Simulation summary

| compound | space group | case | theory | remark | result |
|---|---|---|---|---|---|
| antipolar orthorhombic (Pbca) HfO2 with In on 6.25% of the cation sites and compensating vacancies on 1.56% of the O sites | - | clamped to the polar phase's (111) plane at 0% biaxial strain, in its own lowest orientation, one quasi-random Hf30In2O63 cell | HSE06 on r²SCAN+rVV10 geometries | not checked against measurements | energy referenced to the polar Pca21 film -7.9 meV per formula unit |
| alpha-alumina | R-3c, No. 167 | complex of carbon on the oxygen site and carbon on the oxygen site, charge 0, spin 1, about C1 symmetry, nucleus: Al with 5 O at 1.86 to 2.06 Å, 3.28 Å from the atom with the most spin | r²SCAN on HSE06 geometries | - | e²qQ/h of ²⁷Al -4.79 MHz; atomic spin population (Voronoi partitioning) 0.058 electrons |
| zircon-type hafnium silicate | - | antimony interstitial migration, path: the lowest for long-range travel along one line, charge -1 | DFT-HSE06 | a rival form or path lies close; not checked against measurements | ΔVm (> 0 if the migration barrier rises under compression) 0.7 Å3; slope of migration energy vs. tensile biaxial strain in the (001) plane -152 meV/%; slope of the hopping barrier versus tensile strain for uniaxial loading along [100] -72 meV/% |
| unmodified rhodium (111) | - | ordered monolayer of the carboxylic acid C11H5F17O2 (R-COOH → RCOO* + ½ H2, R = 1H,1H,2H,2H-perfluorodecyl) | rev-vdW-DF2 | this kind of calculation missed its lab check | most stable coverage by energy per molecule (among 2.3, 2.68 and 3.22) 2.68 molecules/nm² |
| (111)-oriented bixbyite In2O3 with a bare surface | - | surface O atom (bonded to N of the adsorbate; 1.7 Å above the adsorbate-free surface's top heavy atom) beside reacted NF3 (split into NO (with O from the slab, on O) and 3 × F (on In)), adsorbate coverage of 0.56 per nm² | r²SCAN on r²SCAN+rVV10 geometries | other products may be lower; less sure, as electrons probably drifted into a level that the hole pulls down | Bader charge of O with the core hole (hole charge included) -0.43 e |
| NO adsorbed on fluorinated β-Ga2O3(010) with 2.9 terminal and 8.7 bridging F per nm² | - | adsorbed without dissociation, 0.73/nm² | r²SCAN+rVV10 | not checked against measurements; the surface is metastable, as it has a lower form | adsorption energy (negative if bound) -0.75 eV |
| amorphous gallium zinc oxide with an atomic Ga:Zn ratio of 5:1 | - | Ga atom (bonded to 4 O; 2.93 Å from the defect) at an O vacancy (charge 0; the missing O was bonded to 2 Ga and 1 Zn; nearest metals Ga at 1.3 Å, Zn at 1.8 Å, Ga at 2.4 Å, Ga at 2.9 Å and Zn at 3.5 Å) | DFT-r2SCAN | such values missed their lab check; a learned potential made the glass | ⁷¹Ga quadrupole coupling constant (C_Q) 32.2 MHz; asymmetry parameter of the nuclear quadrupole interaction 0.54 |
| single Zr adatom at a close-packed step of fcc Co(100) | - | - | r²SCAN+rVV10 | this method missed its lab check on metal adatoms | energy change on adsorbing a free atom at the step's foot (negative if bound) -6.458 eV |
| SiH2CH3(a) → SiHCH3(a) + H(a) on the Pt(111) facet | - | - | optB88-vdW//rev-vdW-DF2 | the same calculation in rev-vdW-DF2 missed its lab check; no saddle was found on the path; a reactant or product has no intact minimum; further bonds break past the saddle; the top lies below the separated reactants or products | barrier along the proposed path, relative to the adsorbed reactant -0.01 eV |
| amorphous indium zinc oxide with an atomic In:Zn ratio of 1:5 | - | Zn atom (bonded to 4 O; 3.06 Å from the defect) at an O vacancy (charge +2; the missing O was bonded to 1 In and 3 Zn; nearest metals Zn at 2.4 Å, Zn at 2.5 Å, Zn at 2.7 Å, Zn at 3.1 Å and In at 3.1 Å) | HSE06 on r²SCAN geometries | such values missed their lab check; a learned potential made the glass; includes a lasting rearrangement of the glass | ⁶⁷Zn C_Q 25.9 MHz |
| Ta(110)-supported Nb5 cluster | - | unreacted adsorbed state | DFT-PBEsol | the same calculation in r2SCAN+rVV10 missed its lab check | energy change on going from the flat-lying to the heaped or upright form 0.78 eV |
| hydroxylated α-cristobalite SiO2(101) with 4.9 single silanols per nm² | - | reaction O-Co(C5H5)* + H2 → O-CoH* + CpH (co-reactant's ligand exchange; following O-H* + CoCp2 → O-Co(C5H5)* + CpH; the grafted Co is bonded to one O and one OH of the surface), 1.63 nm² simulation cell | r²SCAN+rVV10 | the reference surface isn't in its lowest form | Co-H bond length of the newly formed bond in the product 1.58 Å |
| hafnium oxide (HfO2) | Pca2_1, No. 29 | complex of carbon on the oxygen site and zirconium on the hafnium site, charge -1, spin 1/2, on the O site with 4 Hf at a mean 2.18 Å, about C1 symmetry, nucleus: O with 3 Hf at 2.02 to 2.16 Å, 2.84 Å from the atom with the most spin | r²SCAN on HSE06 geometries | this charge is never the stable one; the electron may be partly the host's own; in a test radical the isotropic part was over 25% off the all-electron value | isotropic hyperfine parameter a for ¹⁷O -7.00 MHz; uniaxial hyperfine constant b of the oxygen-17 nucleus (A∥ = a + 2b) -3.06 MHz |
| hexagonal boron nitride | - | complex of beryllium on the boron site and a vacancy on the nitrogen sublattice, at the measured lattice, charge -2, atom: N with 2 B at 1.40 to 1.41 Å and 1 Be at 1.60 Å, 1.6 Å from the defect | DFT-r2SCAN | - | QTAIM atomic charge of N in the ground state -2.25 e; change in N Bader charge relative to the perfect crystal -0.03 e |
| germanium (Ge) | - | complex of a substitutional arsenic atom and a substitutional carbon atom, net magnetization 0 μB (q = +1), 1 μB (q = 0) | DFT-HSE06 | a lower electronic state was found; the pair isn't bound at some charges; such values missed their lab check | reorganisation energy λ for q = +1, starting at the q = 0 equilibrium geometry 0.71 eV; dimensionless Huang–Rhys coupling constant S for the defect relaxing in charge state +1 from its charge 0 geometry 27; effective phonon energy ħΩ in charge state +1, along the +1/0 configuration coordinate 27 meV; effective phonon energy ħΩ in charge state 0, along the +1/0 configuration coordinate 13 meV |
| a-GeS2 | - | one N2 molecule, lowest-energy site in one cell, centered 3.32 Å from the nearest atom of the pristine glass, shortest contact N–S 3.13 Å | rev-vdW-DF2 on r²SCAN+rVV10 geometries | not checked against measurements; a learned potential made the glass | binding energy of the dissolved species in the host (free gas as zero, negative if bound) -0.19 eV |